DFT results

[DD-PBE0 on HSE06 geometries] 4H-SiC, Sc atom occupying a Si lattice site (ScSi), 4H polytype, charge 0, spin 1/2, on the quasi-cubic site of Si, about Cs symmetry, nucleus: C with 4 Si at 1.87 to 1.90 Å, 2.82 Å from the atom with the most spin, mean of 2 alike: isotropic ¹³C hyperfine coupling a = 9.33 MHz, axial ¹³C hyperfine coupling b (A∥ = a + 2b) = 7.73 MHz, net spin on the atom (in its Voronoi cell) = 0.068 electrons
[r2SCAN on HSE06 geometries] cubic diamond (C), substitutional Pd atom (PdC), charge -2, spin 1, about C3v symmetry, nucleus: C with 4 C at 1.52 to 1.55 Å, 4.0 Å from the atom with the most spin, mean of 3 alike (remark: in a test radical the isotropic part was over 25% off the all-electron value): isotropic ¹³C hyperfine coupling a = 12.1 MHz, axial ¹³C hyperfine coupling b (A∥ = a + 2b) = 1.03 MHz